Computed values

Compound; Space group; Functional; Result
Sc2HO; I41/amd; r²SCAN; net magnetization 0.0 μ_B/atom
B3O2F5; P21; r2SCAN, of the electrons alone, at long wavelengths; "linear birefringence 0.056; refractive index (RI) 1.374"